Computed values

triclinic TaNbSe8ICl (P1) by r2SCAN+D3(BJ) => mean distance from Nb to its 8 nearest neighbours 2.651 Å
monoclinic Ta4NbV2 (P2_1/m) by DFT (PBEsol) => mean distance from Nb to its 8 nearest neighbours 2.778 Å, mean distance from V to its 8 nearest neighbours 2.739 Å